Computed values

When the RuH(PF₃)₂* fragmentation step giving RuH(PF₃)* + PF₃* on an Ru(0001) slab is calculated with RPBE//rev-vdW-DF2 (remark: a bond is so stretched that an adsorbate may be little more than its pieces; a ligand is bound by another atom than usual), the intrinsic activation energy of the surface step, from the adsorbed reactant is 0.01 eV.
We ran rev-vdW-DF2 on the decomposition of surface-bound H₂O to surface-bound OH and H on Rh(111) with 7.0 coadsorbed Cl atoms per nm² (1.01 nm² cell) (remark: this method missed its lab check on clean surfaces' barriers) and found that its intrinsic activation energy of the surface step, from the adsorbed reactant is 1.50 eV, its reverse activation barrier from the separately adsorbed products is 0.51 eV, its transition-state level on the energy profile, with the gas-phase reactant as zero is 0.87 eV and its ETS(covered) − ETS(clean), both relative to the gas phase is 0.46 eV.